Computed values

HCOOH* → HCO* + OH* elementary step on iridium (111) with 3.1 acac ligands per square nanometre, 1.61 nm² cell, acac: acetylacetonate / r2SCAN+rVV10//rev-vdW-DF2 (remark: the same calculation in rev-vdW-DF2 missed its lab check on clean surfaces' barriers; the layer rearranges into a lower form than its reference; the layer has a lower arrangement that the search missed; counts from the reactant's rearranged layer; the top may be too high, as its layer is in a higher form than the reactant's; the search may have missed a lower arrangement of the layer) / forward activation barrier from the adsorbed reactant 0.55 eV
monoclinic HfO2, complex formed by titanium at the hafnium position and calcium at the hafnium position, net charge -2 e / r²SCAN (remark: such values missed their lab check) / initial-state chemical shift of the oxygen 1s binding energy for one atom 0.8 Å from the centre of the defect, referenced to the perfect lattice -0.19 eV / initial-state chemical shift of the oxygen 1s binding energy for one atom 2.3 Å from the centre of the defect, referenced to the perfect lattice -0.15 eV / initial-state chemical shift of the oxygen 1s binding energy for one atom 2.4 Å from the centre of the defect, referenced to the perfect lattice -0.08 eV / initial-state chemical shift of the oxygen 1s binding energy for one atom 2.5 Å from the centre of the defect, referenced to the perfect lattice -0.78 eV / oxygen 1s initial-state core-level shift (CLS) in binding energy with respect to the pristine crystal, for the one atom with the lower value among 2 inequivalent types 3.0 Å from the center of the defect -1.03 eV / initial-state chemical shift of the oxygen 1s binding energy, referenced to the perfect lattice, for the atom with the higher value of 2 distinct kinds lying 3.0 Å from the centre of the defect -0.65 eV